Simulation summary

Calculations on Ni9CrSb2 (P4/mmm, no. 123) with r2SCAN yield a states at Fermi level with spin-orbit coupling of 0.73 per eV per atom.
With r2SCAN, we obtain for CuHfSc (P4/nmm, no. 129) a states at Fermi level with spin-orbit coupling of 0.76 per eV per atom and a cohesive energy with spin-orbit coupling of 4.77 eV/atom.
Calculations on BiIn12Mg3 (P4/mmm, no. 123) with r2SCAN yield a states at Fermi level with spin-orbit coupling of 0.41 per eV per atom.
Calculations on Sn4PdCa (Cmmm, no. 65) with r2SCAN yield a states at Fermi level with spin-orbit coupling of 0.38 per eV per atom.
Calculations on Ag6SbF12 (R-3, no. 148) with r2SCAN yield a states at Fermi level with spin-orbit coupling of 0.36 per eV per atom.
With r2SCAN, we obtain for AuCoSc2 (P4/mmm, no. 123) a states at Fermi level with spin-orbit coupling of 0.47 per eV per atom.
With r2SCAN, we obtain for Sn4Pt3IrSr2 (P-4m2, no. 115) a states at Fermi level with spin-orbit coupling of 0.51 per eV per atom.
Calculations on Ba2Pd5Sb4 (Fmmm) with r2SCAN+rVV10 yield a states at Fermi level with spin-orbit coupling of 0.35 per eV per atom.
Calculations on SrMg2Sn (P4/nmm) with r2SCAN yield a states at Fermi level with spin-orbit coupling of 0.20 per eV per atom.
Calculations on NpCsSeF2 (Cmcm, no. 63) with r2SCAN+rVV10 yield a states at Fermi level with spin-orbit coupling of 0.06 per eV per atom.
With r2SCAN, we obtain for AgPd2Sb (Fm-3m, no. 225) a states at Fermi level with spin-orbit coupling of 0.49 per eV per atom.
With r2SCAN, we obtain for PdIrYLa (F-43m, no. 216) a states at Fermi level with spin-orbit coupling of 0.57 per eV per atom.
With r2SCAN+rVV10, we obtain for In2AuTe4 (P3m1, no. 156) a states at Fermi level with spin-orbit coupling of 0.26 per eV per atom.
Calculations on Ta2Fe3Rh (P63/mmc) with r2SCAN yield a states at Fermi level with spin-orbit coupling of 0.90 per eV per atom and a cohesive energy with spin-orbit coupling of 5.84 eV/atom.
With r2SCAN+rVV10, we obtain for Bi2La6Te3S (C2/m, no. 12) a states at Fermi level with spin-orbit coupling of 0.33 per eV per atom.
With r2SCAN, we obtain for AgAu6Zn3 (P21/m) a states at Fermi level with spin-orbit coupling of 0.27 per eV per atom.
With r2SCAN, we obtain for AmMnS3 (Pnma, no. 62) a states at Fermi level with spin-orbit coupling of 0.68 per eV per atom.
Calculations on Sc4Bi2N (I4/mmm) with r2SCAN yield a states at Fermi level with spin-orbit coupling of 0.62 per eV per atom.
Calculations on Sn4Zn2Ba3 (C2/m, no. 12) with r2SCAN yield a states at Fermi level with spin-orbit coupling of 0.24 per eV per atom.
Calculations on AgTlSeS (I212121, no. 24) with r2SCAN+rVV10 yield a states at Fermi level with spin-orbit coupling of 0.006 per eV per atom.
Calculations on Cs2PmUSe4 (P2/m) with r2SCAN+rVV10 (remark: 4f levels left out) yield a states at Fermi level with spin-orbit coupling of 0.05 per eV per atom.
With r2SCAN, we obtain for AgPt2Sr4 (R-3m, no. 166) a states at Fermi level with spin-orbit coupling of 0.56 per eV per atom.
Calculations on Pt2Rh4Sc2B (I4/mmm, no. 139) with r2SCAN yield a states at Fermi level with spin-orbit coupling of 0.71 per eV per atom and a cohesive energy with spin-orbit coupling of 5.98 eV/atom.
Calculations on In3AuCa3Ge2 (P-62m, no. 189) with r2SCAN yield a states at Fermi level with spin-orbit coupling of 0.17 per eV per atom.
With r2SCAN, we obtain for AgPtSb (F-43m, no. 216) a states at Fermi level with spin-orbit coupling of 0.47 per eV per atom.
Calculations on Ti3Hf2C4 (C2/m, no. 12) with r2SCAN yield a states at Fermi level with spin-orbit coupling of 0.26 per eV per atom and a cohesive energy with spin-orbit coupling of 7.21 eV/atom.
Calculations on BiGaMg14 (P-6m2, no. 187) with r2SCAN yield a states at Fermi level with spin-orbit coupling of 0.35 per eV per atom.
With r2SCAN, we obtain for ZnAu3Cu4 (Immm, no. 71) a states at Fermi level with spin-orbit coupling of 0.28 per eV per atom.
Calculations on Y3CoPt (P21/c) with r2SCAN yield a states at Fermi level with spin-orbit coupling of 0.76 per eV per atom and a cohesive energy with spin-orbit coupling of 4.93 eV/atom.
Calculations on SnIrTa6 (Pm-3, no. 200) with r2SCAN yield a states at Fermi level with spin-orbit coupling of 0.94 per eV per atom.
With r2SCAN+rVV10, we obtain for MoTe2 (C2/m) a states at Fermi level with spin-orbit coupling of 0.21 per eV per atom.
Calculations on Ta2CoS5 (Cmcm, no. 63) with r2SCAN+rVV10 yield a states at Fermi level with spin-orbit coupling of 0.14 per eV per atom and a cohesive energy with spin-orbit coupling of 5.52 eV/atom.